DFT results

WC2 (R-3m), on the lattice of WB2 | DFT-PBEsol | theoretical band gap Eg 0.0 eV
Cs₂KAg₃O₆ (C2/m), same cell size and shape as KRb₂Ag₃O₆ | DFT-r2SCAN | harmonic mean of the directional hole effective masses 1.758 m_0
Ru₃PtAl₄ (R3̄m), under biaxial strain of -1.5% in the (0001) plane | DFT-PBEsol | volume per atom 13 Å³ per atom
tetragonal triuranium silicide, under biaxial strain of +2.4% in the (100) plane | r2SCAN+rVV10 | DOS near EF (about ±0.2 eV) 1.918 states/eV per atom | E_strained − E_unstrained 21.37 meV atom⁻¹ | average in-plane stress (tensile positive) 7.226 GPa
PbCrS₂ (P4/nmm) | DFT-PBEsol | volume per atom 21 Å³ per atom
Rh₇Li (Fm3̄m) | DFT-PBEsol | theoretical band gap Eg 0.0 eV
ordered AlP₀.₅As₀.₅ (P3̄m1) | HSE12s | theoretical band gap Eg 0.0 eV
BaPbHfNbO₆ (P4₂/mmc) | DFT-PBEsol | volume per atom 14 Å³ per atom
Mn4FePtNi4 (P4mm), +1.6% biaxial strain in the (001) plane, other dimensions held | PET-OMat-S (machine-learned potential) (remark: doubtful: it relaxed to a cell whose proportions differ from the given one's by over 8%) | E_strained − E_unstrained 6.031 meV atom⁻¹ | average in-plane stress (tensile positive) 4.732 GPa
C₆H₄F₄Br₂Bi₂ (P1̄) | r2SCAN+D3(BJ)-ATM (remark: doubtful) | mean clamped-ion dielectric constant 3.679 | zero-frequency electronic refractive index (directional average) 1.918
Cd₂HgS₂Te (Cm) | PET-OMat-S (machine-learned potential) (remark: without LO-TO splitting) | highest-frequency Γ mode without LO–TO splitting 261 1/cm
InGa₃Sb₃As (R3m) | DFT-HSE06 | theoretical Eg^dir 0.550 eV
Ba₂PdLi₃Ga₄ (P4̄m2) | DFT-r2SCAN | ΔEf -0.4 eV/atom
Mg2STe (I-42d) | evGW0@PBEsol | theoretical Eg^dir 3.955 eV
Nb₂Mo₂CN₃ (P3m1) | DFT-PBEsol | DOS near EF (about ±0.2 eV) 0.402 states/eV per atom
BiMoN3 (Ama2), +2% uniaxial strain along [100] | SevenNet-l3i5 (machine-learned potential) | volume per atom 16 Å³ per atom
MnRu2PdCo2 (P4mm) | HSEsol (remark: not the ground state) | theoretical band gap Eg 0.0 eV
Mg₄Ta₂Pd₃Pt₃ (P4/mmm) | PET-OMat-S (machine-learned potential) | elastic modulus C44 79.72 GPa | polycrystalline Poisson's ratio ν (Hill average) 0.320 | longitudinal wave velocity of the polycrystalline aggregate 4.068 km s⁻¹ | shear sound speed (polycrystalline) 2.092 km s⁻¹ | Debye temperature (elastic) 275.9 K
HoAs₂O₄I (P4/mmm) | MACE-MPA-0 (machine-learned potential) (remark: without LO-TO splitting) | highest-frequency Γ mode without LO–TO splitting 467 1/cm
C₃H₆N₈ (P1̄), under biaxial strain of +1% in the (001) plane | r2SCAN+D3(BJ) (remark: doubtful) | conduction-band effective mass 4.28 m_0
BaAs2Cl8 (C2/m) | vdW-DF-cx | volume per atom 27 Å³ per atom
K₂SiBr₆ (I4/m) | PET-OMat-S+D3(BJ) (machine-learned potential) | ΔEf -1.5 eV/atom
HfTiSn2Se2Te6 (P1) | HSE06+D3(BJ) | DOS near EF (about ±0.4 eV) 0.249 states/eV per atom
C₇H₈N₄Te (P2₁) | HSE06+D3(BJ) | volume per atom 11 Å³ per atom
Zr₄PdPtNi₂Si₄ (Pm) | DFT-HSE06 | density ρ 7.130 g/cm^3 | mean nearest-neighbour (NN) spacing 2.525 Å | lattice constant a 7.264 Å | unit cell dimension b 4.194 Å | c lattice constant 7.267 Å | β (conventional cell) 109.5 deg
LaMnPdSb₂ (P4/nmm) | SevenNet-0 (machine-learned potential) | ΔEf -0.7 eV/atom
copper niobium sulfide (I4̄2m) | PET-OMAD-S (machine-learned potential) | elastic modulus C44 19.88 GPa | polycrystalline Poisson's ratio ν (Hill average) 0.415 | longitudinal wave velocity of the polycrystalline aggregate 4.910 km s⁻¹ | shear sound speed (polycrystalline) 1.873 km s⁻¹ | Debye temperature (elastic) 241.1 K
PbSnZn₂Te₄ (C2/m) | MACE-MPA-0 (machine-learned potential) (remark: doubtful: it relaxed to a cell whose proportions differ from the given one's by over 8%) | ΔEf -0.3 eV/atom
Zr₄W (I4/m) | GAM | lowest zone-centre optic mode frequency (negative when imaginary) 86.18 1/cm
AuCuO (Cmcm) | DFT-PBEsol (remark: doubtful: the gap is so narrow that the bands may be crossed or inverted) | theoretical band gap Eg 0.0 eV
ZnPbTi₄N₂ (P6̄m2), ε_biax = +1.6% in the (0001) plane, all other strains zero | r2SCAN-L | DOS near EF (about ±0.2 eV) 0.618 states/eV per atom
TiNi₅Cu₁₀ (Cmmm) | MACE-MPA-0 (machine-learned potential) | volume per atom 12 Å³ per atom